| Formula | System | Method | Remark | Result |
|---|---|---|---|---|
| low-density amorphous form of SiO2 | one Ne atom, at the bottleneck of one simulation cell, within a ring of 8 Si and 8 O, centered 2.29 Å from the nearest atom of the unperturbed glass, shortest contact Ne···O 2.51 Å | PBE0-D3(BJ) on r2SCAN+rVV10 geometries | not checked against measurements; the glass is a bond-switching model | barrier to permeation (highest point of the easiest path through the glass, relative to the free gas) 0.23 eV; barrier to diffusion (highest point of the easiest path through the glass, relative to the lowest site) 0.29 eV |
| organosilicate glass (SiCOH) with CH3/Si = 1 (Si22C22O33H66 model) | one Xe atom, at the migration bottleneck of one glass model, centred 1.88 Å from the nearest atom before gas insertion, tightest contact 2.90 Å from guest Xe to host H | rev-vdW-DF2 on r2SCAN+rVV10 geometries | not checked against measurements; the glass is a bond-switching model; what the saddle joins is unconfirmed; the barrier is only a lower bound for its path; one of the path's saddles is unconfirmed, so the barrier may be too low | barrier to permeation (highest point of the easiest path through the glass, relative to the free gas) 0.52 eV; barrier to diffusion (highest point of the easiest path through the glass, relative to the lowest site) 0.61 eV |
| Si30C10O55H30 supercell representing OSG (SiCOH) with 1 terminal methyl per 3 Si | one CO molecule, at the migration bottleneck of one glass model, centred 1.78 Å from the nearest atom before gas insertion, tightest contact 2.46 Å from guest O to host H | rev-vdW-DF2 on r2SCAN+rVV10 geometries | not checked against measurements; the glass is a bond-switching model; the gas only turns or shifts at the saddle; the top is approximate, as no saddle converged | barrier to permeation (highest point of the easiest path through the glass, relative to the free gas) 0.05 eV; barrier to diffusion (highest point of the easiest path through the glass, relative to the lowest site) 0.26 eV |
| carbon-doped oxide (SiCOH) with two CH3 for every three Si (amorphous Si27C18O45H54 model) | one Xe atom, at the migration bottleneck of one glass model, centred 1.8 Å from the nearest atom before gas insertion, tightest contact 2.89 Å from guest Xe to host H | r2SCAN on r2SCAN+rVV10 geometries | not checked against measurements; the glass is a bond-switching model; the top is approximate, as no saddle converged | barrier to permeation (highest point of the easiest path through the glass, relative to the free gas) 0.72 eV; barrier to diffusion (highest point of the easiest path through the glass, relative to the lowest site) 0.70 eV |
| amorphous SiO2 with one OH group per six Si atoms (Si36O75H6 model) | one Kr atom, at the bottleneck of one simulation cell, within a ring of 12 Si and 12 O, centered 2.28 Å from the nearest atom of the unperturbed glass, shortest contact Kr···O 2.83 Å | r2SCAN on r2SCAN+rVV10 geometries | not checked against measurements; the glass is a bond-switching model | barrier to permeation (highest point of the easiest path through the glass, relative to the free gas) 0.91 eV; barrier to diffusion (highest point of the easiest path through the glass, relative to the lowest site) 1.03 eV |
| C96H54 model of a-C:H at 36 at% H | one Ne atom, at the migration bottleneck of one glass model, centred 1.65 Å from the nearest atom before gas insertion, tightest contact 1.85 Å from guest Ne to host H | PBE0-D3(BJ) on r2SCAN+rVV10 geometries | not checked against measurements; the glass is a bond-switching model | barrier to permeation (highest point of the easiest path through the glass, relative to the free gas) 0.87 eV; barrier to diffusion (highest point of the easiest path through the glass, relative to the lowest site) 0.91 eV |
| a-SiCN:H (21 at.% H, Si46N32C26H28) | one CO molecule | PBE0-D3(BJ) on r2SCAN+rVV10 geometries | not checked against measurements; the glass is a bond-switching model; for the intact gas, which may also react with the glass; may be too low, as a cell with no path isn't counted; in some cells the gas reacts beyond the saddle | barrier to permeation (highest point of the easiest path through the glass, relative to the free gas, median over 3 cells) 1.25 eV |
| amorphous Nb2O5 | one Ne atom, at one cell's bottleneck, in a ring of 7 Nb and 7 O atoms, centred 1.89 Å from the nearest atom of the undisturbed glass, closest contact Ne to O 2.26 Å | r2SCAN+rVV10 | not checked against measurements; a learned potential made the glass | barrier to permeation (highest point of the easiest path through the glass, relative to the free gas) 1.21 eV; barrier to diffusion (highest point of the easiest path through the glass, relative to the lowest site) 1.38 eV; zero-point correction to the barrier to permeation 0.04 eV |
| fluorinated silica glass (SiOF) at 7 at.% F (simulated as Si36F8O68) | one Ar atom, bottleneck of one cell, ring atoms: 8 Si and 8 O, center to nearest atom of unperturbed glass: 1.76 Å, shortest contact: 2.62 Å for Ar–F | r2SCAN+rVV10 | not checked against measurements; the glass is a bond-switching model | barrier to permeation (highest point of the easiest path through the glass, relative to the free gas) 0.94 eV; barrier to diffusion (highest point of the easiest path through the glass, relative to the lowest site) 1.20 eV; zero-point correction to the barrier to permeation 0.02 eV |
| hydrogenated amorphous silicon, with 10% H (modelled as H12Si108) | one H2O molecule | r2SCAN+rVV10 | not checked against measurements; a learned potential made the glass; for the intact gas, which may also react with the glass; in some cells the gas is partly an ion, which semilocal DFT favours, or a lower path may be missing, or what the saddle joins is unconfirmed, or one of the path's saddles is unconfirmed, so the barrier may be too low | barrier to permeation (highest point of the easiest path through the glass, relative to the free gas, median over 5 cells) 2.60 eV; barrier to permeation with zero-point energy (highest point of the easiest path through the glass, relative to the free gas, median over 5 cells) 2.64 eV; barrier to diffusion (highest point of the easiest path through the glass, relative to the lowest site, median over 5 cells) 3.13 eV; barrier to diffusion with zero-point energy (highest point of the easiest path through the glass, relative to the lowest site, median over 5 cells) 3.10 eV |
| non-crystalline TiSi2O6 | one H2 molecule | PBE0-D3(BJ) on r2SCAN+rVV10 geometries | not checked against measurements; a learned potential made the glass | barrier to permeation (highest point of the easiest path through the glass, relative to the free gas, median over 5 cells) 0.32 eV |
| phosphosilicate glass with one P to eight Si (modelled as Si32P4O74) | one HCl molecule, at one cell's bottleneck, in a ring of 8 Si, 2 P and 10 O atoms, centred 2.03 Å from the nearest atom of the undisturbed glass, closest contact H to O 1.36 Å | r2SCAN+rVV10 | not checked against measurements; the glass is a bond-switching model; for the intact gas, which may also react with the glass | barrier to permeation (highest point of the easiest path through the glass, relative to the free gas) 0.55 eV; barrier to diffusion (highest point of the easiest path through the glass, relative to the lowest site) 1.07 eV; zero-point correction to the barrier to permeation 0.05 eV |
| Si44N62H26 supercell representing amorphous SiN:H with 20 at% H | one Xe atom, at one cell's limiting aperture, a ring window of 6 Si, 5 N and 1 H atoms, centered 0.79 Å from the closest atom of the undeformed glass, nearest contact Xe–H 2.36 Å | PBE0-D3(BJ) on r2SCAN+rVV10 geometries | not checked against measurements; the glass is a bond-switching model; bonds of the glass change | barrier to permeation (highest point of the easiest path through the glass, relative to the free gas) 6.29 eV; barrier to diffusion (highest point of the easiest path through the glass, relative to the lowest site) 6.87 eV |
| sp²-bonded a-BN | one Ne atom, at the bottleneck of one simulation cell, within a ring of 8 B and 8 N, centered 2.15 Å from the nearest atom of the unperturbed glass, shortest contact Ne···N 2.33 Å | rev-vdW-DF2 on r2SCAN+rVV10 geometries | not checked against measurements; the glass is a bond-switching model | barrier to permeation (highest point of the easiest path through the glass, relative to the free gas) 0.81 eV; barrier to diffusion (highest point of the easiest path through the glass, relative to the lowest site) 0.86 eV |
| non-crystalline AlN | one Ar atom, at the migration bottleneck of one glass model, centred 1.41 Å from the nearest atom before gas insertion, tightest contact 2.11 Å from guest Ar to host Al | rev-vdW-DF2 on r2SCAN+rVV10 geometries | not checked against measurements; a learned potential made the glass; bonds of the glass change; one of the path's saddles is unconfirmed, so the barrier may be too low; a lower path may be missing | barrier to permeation (highest point of the easiest path through the glass, relative to the free gas) 6.56 eV; barrier to diffusion (highest point of the easiest path through the glass, relative to the lowest site) 4.86 eV |
| non-crystalline TiO2 | one Ne atom, at the bottleneck of one simulation cell, within a ring of 4 Ti and 4 O, centered 0.99 Å from the nearest atom of the unperturbed glass, shortest contact Ne···O 2.19 Å | r2SCAN+rVV10 | not checked against measurements; a learned potential made the glass; bonds of the glass change | barrier to permeation (highest point of the easiest path through the glass, relative to the free gas) 2.37 eV; barrier to diffusion (highest point of the easiest path through the glass, relative to the lowest site) 2.26 eV; zero-point correction to the barrier to permeation 0.04 eV |